Simulation summary

HSE06 hybrid DFT run on zinc-blende GeSi (F-43m, cubic), Na substituting for Si finished: distance from the Na atom to its nearest neighbour, Ge (charge -3) = 2.65 Å, displacement of the Na atom from the lattice site (charge -3) = 1.16 Å